First-principles data

| Formula | System | Functional | Remark | log10(k_1/s⁻¹), forward step, T = 200 °C | log10(k_1/s⁻¹), forward step, T = 300 °C | log10(k_1/s⁻¹), forward step, T = 400 °C | log10 of the reactive sticking probability at 300 °C, assuming no blocking by the layer |
|---|---|---|---|---|---|---|---|
| reaction Mo((CH3)3CN)2(N(CH3)2)2* → Mo(CH3C(CH2)(CH3)N)((CH3)3CN)(N(CH3)2)2* + H* on Mo(110) precovered with 4.6 NH per nm² | simulation cell of 1.75 nm² in the surface plane | harmonic transition-state theory on r2SCAN+rVV10//rev-vdW-DF2 | the same calculation in rev-vdW-DF2 missed its lab check on clean surfaces' barriers; may be too fast, as any rise to the separated fragments isn't counted | 5.5 | 6.8 | 7.7 | 0.0 |